Compound & Symmetry & Theory & Remark & Effective mass of electrons [m_e] \\
\hline
tetragonal ordered MgSe$_{0.5}$Te$_{0.5}$ & No. 123 & DFT (PBEsol) & - & 0.24 \\
Na4GaI5 & C2/m & DFT (PBEsol) & doubtful & 0.51 \\
AuGaSe2O8 & C2/m & HSE12s & - & 0.47 \\
rhombohedral ScAuTe$_{2}$ & No. 166 & BEEF-vdW & - & 0.26 \\
monoclinic Sn$_{2}$TiS$_{6}$ & No. 12 & HSE06 hybrid DFT & - & 0.68 \\
Cu2Al2S2TeSe & P1 & rSCAN & - & 0.23 \\
rhombohedral LiMgSeI & No. 160 & DFT-LDA & - & 0.22 \\
monoclinic BeZn$_{3}$Te$_{2}$S$_{2}$ & No. 5 & TASK & doubtful & 0.31 \\